{"formula": "MgPt2Cu", "sg": "P4/mmm", "xc": "r²SCAN", "bulk elastic modulus [GPa]": 173}
{"formula": "Cs2NaCaH5", "sg": "I4mm", "xc": "r²SCAN+rVV10", "total magnetic moment per atom [μB per atom]": 0.00}
{"formula": "ReIrSi2", "sg": "P21", "case": "(011) surface", "xc": "r²SCAN", "surface formation energy [J/m^2]": 1.94}
{"formula": "Rh2SnTe", "sg": "P21", "xc": "r²SCAN+rVV10", "total magnetic moment per atom [μB per atom]": 0.00}
{"formula": "Y2Te2S", "sg": "R-3m", "xc": "HSE", "calculated electronic band gap [eV]": 0.87}
{"formula": "BaAuSi", "sg": "P213", "case": "(520) surface", "xc": "r²SCAN", "work function φ [eV]": 3.08}
{"formula": "TaIr3Pd2", "sg": "P-3m1", "xc": "r²SCAN", "density [g cm⁻³]": 18.09, "formation energy with respect to competing phases [meV/atom]": 27, "cohesive energy [eV per atom]": 6.73, "electronic DOS g(EF) [per eV per atom]": 0.68}
{"formula": "SrThB4C2", "sg": "R-3m", "xc": "r²SCAN", "volume [A^3/atom]": 12.9}
{"formula": "Cs6Pb5GaBr18", "sg": "P-1", "xc": "r²SCAN+rVV10", "ΔHf [eV per atom]": -1.44}
{"formula": "Rh2Te3", "sg": "R-3c", "xc": "r²SCAN", "modulus of rigidity (G) [GPa]": 45, "elastic modulus [GPa]": 118}
{"formula": "Ag3AsSe4", "sg": "Pmn21", "xc": "r²SCAN+rVV10", "volume [A^3/atom]": 24.6}
{"formula": "Ta17SbN30", "sg": "Amm2", "xc": "r²SCAN", "volume [A^3/atom]": 12.8}
{"formula": "La2ReH6", "sg": "Fm-3m", "xc": "r²SCAN", "total magnetic moment per atom [μB per atom]": 0.00}
{"formula": "HgIn2SnS6", "sg": "I41/amd", "case": "point defect Ag_i", "xc": "r²SCAN+rVV10", "change in cell volume induced by one extra silver atom [Å^3]": 9.8, "net cell magnetic moment change ΔM for one added Ag atom [μB]": 0.00}
{"formula": "Li2Be2O3", "sg": "P43212", "xc": "HSE", "calculated minimum direct band gap [eV]": 7.70}
{"formula": "CoNiZn", "sg": "P-3m1", "xc": "r²SCAN", "ΔHf [eV per atom]": -0.02}
{"formula": "ReAsTeO7", "sg": "Pc", "xc": "r²SCAN+rVV10", "bulk elastic modulus [GPa]": 26}
{"formula": "NiPtO3", "sg": "P-1", "xc": "r²SCAN+U", "calculated minimum direct band gap [eV]": 1.86}
{"formula": "LaB3C3 clathrate", "xc": "r²SCAN", "volume [A^3/atom]": 8.5}
{"formula": "Hg2Nb2O7", "sg": "Fd-3m", "xc": "an optimally tuned hybrid (PBE-based)", "tuned short-range Fock exchange fraction α [%]": 19.5, "quadratic spread of the Wannier function used to tune the functional [Å²]": 1.23}
{"formula": "KSr3Pb3Cl13", "sg": "R3", "xc": "G₀W₀@r²SCAN (with r²SCAN's spin-orbit coupling added)", "calculated Eg^dir (G0W0+SOC) [eV]": 5.65, "calculated direct QP gap minus fundamental QP gap (G_0W_0, SOC included) [eV]": 0.01}
{"formula": "Ti5N6", "sg": "Cmmm", "xc": "r²SCAN", "modulus of rigidity (G) [GPa]": 184, "elastic modulus [GPa]": 449}
{"formula": "LiSmSi", "sg": "Pnma", "xc": "vdW-DF-cx", "volume [A^3/atom]": 20.3}
{"formula": "ScCuGe", "sg": "P-62m", "xc": "r²SCAN", "volume [A^3/atom]": 16.1}